With PBEsol, we obtain for Sc2Se3 [#12] an E_f of -1.67 eV/atom. With SOGGA11, we obtain for Sc3Rh2Pt [#123] an E_f of -1.07 eV/atom. Calculations on As4SeS3Cl4 [#8] with SevenNet-0+D3(BJ) (machine-learned potential) (remark: doubtful: it relaxed to a cell whose proportions differ from the given one's by over 8%) yield an E_f of -0.49 eV/atom. With r2SCAN, we obtain for InBi2AsTa4O16 [#1] an E_f of -2.42 eV/atom. Calculations on BaMg2AgSi [#107] with HSE06 yield an E_f of -0.30 eV/atom. With r2SCAN, we obtain for BaMgSn [#129] an E_f of -0.70 eV/atom. With LDA, we obtain for Sc3Zn2In [P4/mmm] (remark: doubtful: it includes the strain energy of another functional's geometry) an E_f of -0.43 eV/atom. With PET-OMat-S (machine-learned potential), we obtain for In3BN4 [#215] an E_f of 0.01 eV/atom. With RPA@r²SCAN, we obtain for LiMgPtBi [#216] (remark: doubtful: it includes the strain energy of another functional's geometry) an E_f of -0.50 eV/atom. With r2SCAN, we obtain for SrCaNi2C2 [#69] an E_f of -0.01 eV/atom. With optB86b-vdW, we obtain for HgGa4P4Se [#160] (remark: doubtful: it includes the strain energy of another functional's geometry) an E_f of -0.33 eV/atom. Calculations on MgLaNO [#26] with r2SCAN yield an E_f of -2.11 eV/atom. With r2SCAN, we obtain for Cu4Si [#65] an E_f of 0.05 eV/atom. With OFR2, we obtain for MoTiSi3C5 [#156] an E_f of -0.02 eV/atom. With vdW-DF-C09, we obtain for In2GaN3 [#6] (remark: doubtful: it includes the strain energy of another functional's geometry) an E_f of -0.34 eV/atom. With WC, we obtain for Rb2Cd2F4BrCl [#107] an E_f of -2.18 eV/atom.